Calculated properties

| Crystal | System | Theory | Remark | Bader charge of the attacked Zn [e] | Bader charge of the leaving O [e] |
|---|---|---|---|---|---|
| vitreous ZnSnO3 | reaction Zn-O + NH3 → Zn-NH2 + H-O of one molecule with one Zn-O bond, at one 2.09 Å bond picked as typical, with the attacked Zn bonded to 4 O, and the leaving O to 2 Sn and 1 Zn at angles of 95° and 140° to the bond, before the molecule comes | r2SCAN+rVV10 | a learned potential made the glass | 1.33 | -1.29 |